Calculated properties

We ran rev-vdW-DF2//r2SCAN+rVV10 on the reaction O-H* + (O)2GaMe* → (O)3Ga* + CH4 (later ligand exchange; following O-H* + GaMe3 → O-GaMe2* + CH4 and then O-H* + O-GaMe2* → (O)2GaMe* + CH4; the grafted Ga is bonded to three O of the surface) on monoclinic HfO₂(001) bearing 7.6 bridging OH per nm² (hydroxylated) (in-plane supercell area of 1.06 nm²) (remark: r2SCAN+rVV10 missed its lab check on barriers; a higher saddle may lie on the way; may be largely strain) and found that its reaction barrier is 2.29 eV and its reverse activation energy relative to the adsorbed products is 0.88 eV. We ran RPBE//r2SCAN+rVV10 on the etch step (*O)3SiF + HF(g) + HF(g) → (*O)2SiF2 + *OH + HF(g) (HF breaking the Si-O back bond, with a second HF as the proton's relay) on hydroxylated α-cristobalite SiO₂(101) surface with a single-silanol density of 4.9 OH/nm² (surface area of 1.63 nm² per cell) (remark: r2SCAN+rVV10 missed its lab check on barriers) and found that its activation barrier relative to the adsorbed state is 1.57 eV, its relative energy of the transition state, with the separated reactants as zero is 0.86 eV and its reverse activation energy from the adsorbed products is 0.26 eV. We ran rev-vdW-DF2//r2SCAN+rVV10 on the etch step *RhF3 + *F → RhF4(g) (the Rh is an adatom, and takes F from the terrace) on Rh(111) whose terrace holds 1.0 F atoms per nm² (surface area of 0.99 nm² per cell) (remark: not checked against measurements; a higher saddle may lie on the way; its electronic state is in doubt; r2SCAN+rVV10's magnetism here may be an artefact; the initial surface has a lower form) and found that its kinetic barrier is 0.33 eV. When the ligand transfer F* + Ga(NMe2)3 → NMe2* + GaF(NMe2)2, which hands NMe2 to a top Si atom (originally bonded to 3 N and 1 F) on F/NH-terminated β-Si₃N₄(0001) (6.0 F/nm², 6.0 NH/nm²) (surface area of 1.50 nm² per cell) is calculated with r2SCAN+rVV10 (remark: this method missed its lab check on barriers), the activation barrier relative to the adsorbed state is 1.05 eV, the relative energy of the transition state, with the separated reactants as zero is 0.36 eV, the E_a,reverse relative to an intermediate is 0.74 eV and the overall energy barrier, desorption included (largest energy rise from any state to any later state) is 1.05 eV. We ran HSE06-D3(BJ)//r2SCAN+rVV10 on the ligand transfer F* + Ga(CH3)3 → CH3* + GaF(CH3)2, which hands CH3 to a top La atom (originally bonded to 9 F) on LaF3(0001) (1.33 nm² cell) (remark: r2SCAN+rVV10 missed its lab check on barriers; a higher saddle may lie on the way; a lower path may exist) and found that its activation barrier relative to the adsorbed state is 1.79 eV, its relative energy of the transition state, with the separated reactants as zero is 0.69 eV and its reverse activation energy from the adsorbed products is 0.13 eV. We ran HSE06-D3(BJ)//r2SCAN+rVV10 on the ligand transfer F* + Sn(acac)2 → acac* + SnF(acac), which hands acac to a top Sn atom (originally bonded to 6 F) on (001) facet of SnF₄ (surface area of 1.65 nm² per cell) (remark: r2SCAN+rVV10 missed its lab check on barriers; a higher saddle may lie on the way; the saddle covers only a later part of the step) and found that its forward activation energy, relative to the initial state (IS) is 0.03 eV, its relative energy of the transition state, with the separated reactants as zero is -1.34 eV and its overall energy barrier, desorption included (largest energy rise from any state to any later state) is 0.79 eV. When the etch step (*Ge)2GeF2 + F(g) → (*Ge)GeF3 + *Ge• (F• breaking the Ge-Ge back bond; once the site has reacted with 1 F2) on F-terminated Ge(100)-(2×1), one F per dimer atom (surface area of 1.28 nm² per cell) is calculated with rev-vdW-DF2//r2SCAN+rVV10 (remark: r2SCAN+rVV10 missed its lab check on barriers; a barrierless path may exist; any barrier to the etchant's arrival is left out; its electronic state is in doubt; no saddle was found; semilocal DFT tends to lower or remove radicals' barriers), the forward activation energy, relative to the initial state (IS) is 0.19 eV and the maximum energy climb along the reaction path, from any state to a later one is 0.19 eV. When the ligand transfer F* + AlH(CH3)2 → H* + AlF(CH3)2, which hands H to a top Al atom (originally bonded to 3 O and 3 F) on surface-fluorinated α-Al₂O₃(0001), 15.3 F nm⁻² (surface area of 1.37 nm² per cell) is calculated with r2SCAN+rVV10 (remark: this method missed its lab check on barriers; a lower path may exist), the activation barrier relative to the adsorbed state is 1.64 eV, the relative energy of the transition state, with the separated reactants as zero is 1.25 eV, the E_a,reverse relative to an intermediate is 1.48 eV and the overall energy barrier, desorption included (largest energy rise from any state to any later state) is 1.64 eV. When the reaction NH3(g) + C2H5* → NH2* + C2H6(g) (exchange with a surface group; the molecule's H atom bonds to the surface group's C atom, and the rest of the molecule stays on the surface) at a surface Ga atom on otherwise clean GaN(10-10) (a neighbouring N bears H, 1.32 nm² cell) is calculated with ωB97M-V//r2SCAN+rVV10 (remark: not checked against measurements), the activation barrier relative to the adsorbed state is 1.81 eV, the ΔE‡ measured from the infinitely separated reactants is 0.15 eV and the reverse activation energy from the adsorbed products is 0.38 eV. When the reaction Ga-O + H2O → Ga-OH + H-O of one molecule with one Ga-O bond in vitreous InGaZnO₄ (for one 1.91 Å Ga–O bond chosen for a low-energy transition state, attacked Ga bonded to 5 O, leaving O bonded to 2 Ga and 1 In at 104° and 105° to that bond) is calculated with r2SCAN+rVV10 (remark: barely checked against measurements; a learned potential made the glass; other bonds change too; probably about 0.2 eV too low, to judge by coupled cluster on molecules; the search is unsure in glasses with a metal; includes the molecule's move from another atom, where it may react more easily; a higher saddle may lie on the way), the activation energy E_a from the lowest-energy pre-reaction state at the bond is 0.87 eV. When the reaction SiCl3* + H* → SiCl2* + HCl(g) (elimination from an adsorbed fragment; the group's Cl leaves with the other site's H) at two neighbouring atoms of a step's edge (Si-SiCl3 and Si-H) on otherwise hydrogen-covered silicon (001)-(2×1) surface with SB steps in the nonrebonded configuration (A = 4.73 nm² per surface cell) is calculated with HSE06-D3(BJ)//r2SCAN+rVV10 (remark: not checked against measurements; a lower path may exist), the ΔE‡ is 3.23 eV. When the reaction OH* + AcOH → OAc* + H2O (surface group's replacement) on hydroxylated rutile SnO₂(110) at terminal and bridging OH coverages of 4.7 and 4.7 per nm² (A = 1.29 nm² per surface cell) is calculated with r2SCAN+rVV10 (remark: not checked against measurements; sensitive to the slab's thickness), the activation barrier relative to the adsorbed state is 0.94 eV, the ΔE‡ measured from the infinitely separated reactants is 0.19 eV and the reverse activation energy from the adsorbed products is 0.67 eV. When the reaction O-SnMe3* + H2O → O-SnMe2(OH)* + CH4 (co-reactant's ligand exchange; following O-H* + SnMe4 → O-SnMe3* + CH4; the grafted Sn is bonded to one O of the surface) on hydroxylated wurtzite ZnO(0001) with 5.6 bridging OH/nm² (A = 1.08 nm² per surface cell) is calculated with r2SCAN+rVV10 (remark: this method missed its lab check on barriers; a higher saddle may lie on the way; the barrier may be largely the molecule's release from another site; the polar slab has an unscreened field; the saddle covers only a later part of the step), the activation barrier relative to the adsorbed state is 1.17 eV and the ΔE‡ measured from the infinitely separated reactants is -0.04 eV. When the etch step *Ga + *AsH2 + HBr(g) → *Ga-Br + AsH3(g) (HBr turning AsH2 into AsH3; once the site has reacted with 2 HBr) on GaAs(110) (clean surface) (simulation cell of 1.35 nm²) is calculated with RPBE//r2SCAN+rVV10 (remark: not checked against measurements; the barrier may be largely the molecule's release from another site), the activation barrier relative to the adsorbed reactants is 0.32 eV, the transition-state energy minus the sum of the isolated reactant energies is 0.25 eV and the reverse activation energy relative to the adsorbed products is 0.79 eV. We ran RPBE//r2SCAN+rVV10 on the etch step (*GeH)(*Si)2Si(OH) + HCl(g) → (*GeH)(*Si)SiCl(OH) + *SiH (HCl breaking the Si-Si back bond) on Si₀.₅Ge₀.₅(100), OH-terminated Si and H-terminated Ge in each dimer, on alternate sides of the row (site Si initially bonded to O (1.66 Å), Si (2.35 Å), Si (2.37 Å) and Ge (2.47 Å), 1.22 nm² cell) (remark: r2SCAN+rVV10 missed its lab check on barriers; a lower path may exist; one random arrangement of the alloy) and found that its activation barrier relative to the adsorbed state is 1.79 eV, its relative energy of the transition state, with the separated reactants as zero is 1.66 eV and its reverse activation energy is 1.72 eV. We ran HSE06-D3(BJ)//r2SCAN+rVV10 on the ligand transfer F* + SiCl3(CH3) → Cl* + SiFCl2(CH3), which hands Cl to a top Sc atom (originally bonded to 5 F) on ScF3(100) at its fivefold site (1.62 nm² cell) (remark: r2SCAN+rVV10 missed its lab check on barriers; the barrier may be largely the molecule's release from another site) and found that its activation barrier relative to the adsorbed state is 0.37 eV, its relative energy of the transition state, with the separated reactants as zero is -0.45 eV and its reverse activation energy from the adsorbed products is 0.45 eV. When the etch step *TaF + *F → TaF2(g) (the Ta is an adatom, and takes F from the terrace) on Ta(110) with 3.3 F per nm² on its terrace (1.23 nm² cell) is calculated with r2SCAN+rVV10 (remark: not checked against measurements; a higher saddle may lie on the way), the kinetic barrier is 0.58 eV and the reverse activation energy from the adsorbed products is 0.38 eV. We ran rev-vdW-DF2//r2SCAN+rVV10 on the etch step *InF4 + HCl(g) → *InF4-Cl + H (on 1 F) (HCl splitting its H-Cl bond) on In₂O₃(111) (bixbyite), fluorinated with 10.1 F atoms per nm² (simulation cell of 1.78 nm²) (remark: not checked against measurements; a barrierless path may exist; the surface has many forms, and lower ones may exist) and found that its activation barrier relative to the adsorbed reactants is 0.04 eV and its transition-state energy minus the sum of the isolated reactant energies is -0.33 eV. We ran RPBE//r2SCAN+rVV10 on the reaction MeOH → OMe* + H* (dissociative adsorption) on bare anatase TiO2(101) (1.16 nm² cell) (remark: r2SCAN+rVV10 missed its lab check on barriers) and found that its energy barrier relative to the adsorbed reactants is 0.65 eV, its energy of the activated complex with the isolated reactants taken as zero is 0.24 eV and its reverse activation energy is 0.46 eV. When the etch step (*N)(*O)2Si(NH2) + HF(g) + H2O(g) → (*N)(*O)SiF(NH2) + *OH + H2O(g) (HF breaking the Si-O back bond, with H2O as the proton's relay) on amorphous Si₂N₂O with surface concentrations [NH₂] = 1.7 nm⁻², [OH] = 3.4 nm⁻² and [NH] = 3.4 nm⁻² (at the silicon atom that originally has 1.63 and 1.64 Å Si-O bonds and 1.71 and 1.72 Å Si-N bonds, losing the 1.63 Å bond, 1.18 nm² per cell) is calculated with rev-vdW-DF2//r2SCAN+rVV10 (remark: r2SCAN+rVV10 missed its lab check on barriers; a higher saddle may lie on the way; a lower path may exist; its edge-sharing tetrahedra may be unusually reactive; one patch of a glass that a learned potential made; one site of one small amorphous model; the surface is metastable, as it has a lower form), the activation barrier relative to the adsorbed reactants is 1.03 eV, the transition-state energy minus the sum of the isolated reactant energies is -0.58 eV and the reverse activation energy relative to the adsorbed products is 0.56 eV. We ran RPBE//r2SCAN+rVV10 on the reaction OH* + NH3 → NH2* + H2O (surface group's replacement) on hydroxylated β-Ga2O3(010), with 5.8 terminal OH and 5.8 bridging OH per nm² (1.37 nm² cell) (remark: not checked against measurements; the barrier may be largely the molecule's release from another site) and found that its activation barrier relative to the adsorbed state is 0.99 eV, its ΔE‡ measured from the infinitely separated reactants is 0.57 eV, its reverse activation energy from the adsorbed products is 0.40 eV and its overall activation energy, largest rise from any state to a later one, with desorption included is 0.99 eV. When the etch step (*Br)2(*PH)GaBr → the surface without it + GaBr3(g) (GaBr3 leaving; once the site has reacted with 3 HBr) on unpassivated GaP(110) surface (surface area of 1.25 nm² per cell) is calculated with RPBE//r2SCAN+rVV10 (remark: not checked against measurements; no saddle was found), the kinetic barrier is 0.29 eV. We ran rev-vdW-DF2//r2SCAN+rVV10 on the reaction AsH3(g) → AsH2* + H* (dissociative adsorption; AsH2 goes to the Al atom and H to the N atom) at two bonded surface atoms (bare Al and bare N) on bare AlN(101̄0) (in-plane supercell area of 1.23 nm²) (remark: r2SCAN+rVV10 missed its lab check on barriers) and found that its energy barrier relative to the adsorbed reactants is 0.78 eV, its energy of the activated complex with the isolated reactants taken as zero is -0.09 eV and its reverse activation energy is 1.97 eV. We ran rev-vdW-DF2 on r2SCAN+rVV10 geometries on the reaction Si-O + HF → Si-F + H-O of one molecule with one Si-O bond in vitreous La₂Si₂O₇ (one representative bond, r = 1.61 Å, attacked atom Si (neighbors O ×4), leaving atom O (neighbors Si ×1, La ×3, angles to the bond 94°/96°/145°)) (remark: barely checked against measurements; a learned potential made the glass; other bonds change too; probably about 0.2 eV too low, to judge by coupled cluster on molecules; the search is unsure in glasses with a metal; includes the molecule's move from another atom, where it may react more easily; the attacked bond doesn't fully break) and found that its activation energy E_a from the lowest-energy pre-reaction state at the bond is 1.22 eV.